compound; symmetry; case; functional; remark; result
W3ReS2Se6; Pm; neutral vacant Se site (site 5 of 6), 24-atom supercell; r2SCAN+rVV10; -; density of states within about 0.4 eV of the Fermi energy 0.153 states/eV per atom
Sn4As3S; Cmmm; -; r2SCAN; -; density of states within about 0.4 eV of the Fermi energy 0.394 states/eV per atom
Rh2InSi; P4/mmm; substitutional Sn on the In site, 1-in-8 replacement; PBEsol; -; density of states within about 0.4 eV of the Fermi energy 0.364 states/eV per atom
Ti2Ir2Co2ZnAl; P-4m2; -; r2SCAN+rVV10; -; "density of states within about 0.4 eV of the Fermi energy 0.324 states/eV per atom; DOS spin polarization near E_F 59.55 %; largest atomic spin magnetic moment 1.062 μ_B"
Ni3Al8; C2/m; -; LDA; -; density of states within about 0.4 eV of the Fermi energy 0.483 states/eV per atom
Ta4CuGa; P4/mcc; substitutional W on the Ta site, 1-in-16 replacement; PBEsol; -; density of states within about 0.4 eV of the Fermi energy 0.731 states/eV per atom
Ca4HfNb3N8; R-3m; neutral Nb-on-Ca antisite (site 1 of 2), 32-atom supercell; PBEsol; -; density of states within about 0.4 eV of the Fermi energy 0.323 states/eV per atom
HfTaNb6; Amm2; neutral Ta-on-Nb antisite (site 2 of 4), 32-atom supercell; r2SCAN; -; density of states within about 0.4 eV of the Fermi energy 1.334 states/eV per atom
Cu2PSe4; I-42m; substitutional I on the Se site, 1-in-20 replacement; PBEsol+D3(BJ); -; density of states within about 0.4 eV of the Fermi energy 0.626 states/eV per atom
Pt2PdF9; P321; neutral vacant F site (next to 2 Pt), 36-atom supercell; optB88-vdW; doubtful: a missing or small moment may come from starting with too little spin, or none; density of states within about 0.4 eV of the Fermi energy 0.413 states/eV per atom
FeCo2; R3m; -; HSE06; -; "density of states within about 0.4 eV of the Fermi energy 0.320 states/eV per atom; DOS spin polarization near E_F -39.93 %; largest atomic spin magnetic moment 3.257 μ_B"
VRh3; Pm-3m; Ag substituting for Rh, 1 in 24; v2-sregTM; -; density of states within about 0.4 eV of the Fermi energy 0.772 states/eV per atom
ZrNi2Si2; I4/mmm; -; MS-B86bl; -; density of states within about 0.4 eV of the Fermi energy 0.590 states/eV per atom
CdSiAs2; P-4m2; substitutional B on the Si site, 1-in-8 replacement; LDA; -; density of states within about 0.4 eV of the Fermi energy 0.256 states/eV per atom
Ti5Cu2Al3; P-1; neutral vacant Cu site, 30-atom supercell; HSEsol; -; density of states within about 0.4 eV of the Fermi energy 0.666 states/eV per atom
α-MoB2; P6/mmm; substitutional Zn on the Mo site, 1-in-8 replacement; v2-sregTM; -; density of states within about 0.4 eV of the Fermi energy 0.441 states/eV per atom
HfTi5C3; C2/m; -; r2SCAN+SOC; -; density of states within about 0.4 eV of the Fermi energy 0.605 states/eV per atom
211 MAX phase V2AlC; -; substitutional Si on the C site, 1-in-8 replacement; OFR2; -; density of states within about 0.4 eV of the Fermi energy 0.613 states/eV per atom
Ti3CrRu4; P4/mmm; neutral vacant Ti site (14-fold site), 32-atom supercell; r2SCAN; -; "density of states within about 0.4 eV of the Fermi energy 0.557 states/eV per atom; DOS spin polarization near E_F 47.56 %; largest atomic spin magnetic moment 2.472 μ_B"
A15 Nb3Ge; -; substitutional Ta on the Nb site, 1-in-24 replacement; r2SCAN+rVV10; -; density of states within about 0.4 eV of the Fermi energy 1.017 states/eV per atom
Mg3La4Ge; P4/mmm; Pb substituting for Mg (14-fold site), 1 in 12; HSE12; -; density of states within about 0.4 eV of the Fermi energy 0.647 states/eV per atom
La2Y2O; P4/mmm; substitutional Gd on the Y site (14-fold site), 1-in-12 replacement; r2SCAN; doubtful: the cells may be in different spin or electronic states, so their differences needn't come from the stated change; density of states within about 0.4 eV of the Fermi energy 0.899 states/eV per atom
LaYAl2; I4/mmm; -; HSEsol; -; density of states within about 0.4 eV of the Fermi energy 0.293 states/eV per atom
Sr4BiTe3; Pm-3m; I substituting for Te, 1 in 12; HSEsol; -; density of states within about 0.4 eV of the Fermi energy 0.403 states/eV per atom
CaY2Te3; P-3m1; neutral Y self-interstitial, 24-atom supercell; PBEsol; -; density of states within about 0.4 eV of the Fermi energy 0.514 states/eV per atom
TaNi6In; P4/mmm; neutral In-on-Ta antisite, 32-atom supercell; HSEsol; doubtful: the average over energy may be far from the value at the Fermi level itself, and can even change the other way; density of states within about 0.4 eV of the Fermi energy 0.323 states/eV per atom
Co2PdNiGe8; C2; -; BEEF-vdW; -; density of states within about 0.4 eV of the Fermi energy 0.323 states/eV per atom
Mg5ZnIn2; C2/m; neutral vacant Zn site, 32-atom supercell; r2SCAN; -; density of states within about 0.4 eV of the Fermi energy 0.359 states/eV per atom
HfN; P63/mmc; neutral N self-interstitial, 36-atom supercell; r2SCAN; -; density of states within about 0.4 eV of the Fermi energy 0.212 states/eV per atom
W2MoN3; C2; neutral W-on-Mo antisite, 36-atom supercell; PBEsol; -; density of states within about 0.4 eV of the Fermi energy 0.524 states/eV per atom
Pd3Sb2S2; I213; neutral vacant Sb site, 28-atom supercell; rSCAN; -; density of states within about 0.4 eV of the Fermi energy 0.290 states/eV per atom
NbRh; Pmma; -; HISS; -; density of states within about 0.4 eV of the Fermi energy 0.691 states/eV per atom